Computed values

Crystal, Case, Functional, Remark, Principal ⁷³Ge hyperfine value (smallest in size) [MHz], Principal ⁷³Ge hyperfine value (middle in size) [MHz], Principal ⁷³Ge hyperfine value (largest in size) [MHz]
germanium, "substitutional Sb impurity adjacent to a lattice vacancy, at the measured lattice, charge 0, spin 1/2, about Cs symmetry, nucleus: Ge with 4 Ge at 2.45 to 2.46 Å, 4.09 Å from the atom with the most spin, mean of 2 alike", HSE06, the isotropic part lacks core polarization, -12.6, -13.0, -19.0